Computed values

Fe2NiGa inverse Heusler alloy | r2SCAN | E_form -0.2 eV atom⁻¹
A15 Nb3Rh | PBEsol (remark: without LO-TO splitting) | top zone-centre optical mode 284 1/cm
monoclinic BaSrH3Cl (space group #12) | r2SCAN | density 3.888 g/cc | average distance from each atom to its closest neighbor 2.616 angstrom | a 15.99 angstrom | lattice parameter b 4.263 angstrom | length of lattice vector c 7.426 angstrom | conventional unit cell angle β 117.2 °
tetragonal lithium indium disulfide (LiInS2) (space group #115) | PBEsol | electron band mass 0.22 m₀
orthorhombic Sn2SiC3 (space group #44) | HSE06 (remark: doubtful: it includes the strain energy of another functional's geometry) | SiC–SnC mixing energy (F-43m endmembers as reference) 62.74 meV/atom
trigonal SrPbTeO6 (space group #149) | rev-vdW-DF2 | electron band mass 0.41 m₀
TiMnPt2 (space group I4/mmm) | r2SCAN | E_form -0.9 eV atom⁻¹
rhombohedral KYIn2Br6 (space group #146) | PBEsol | volume 37 Å3/atom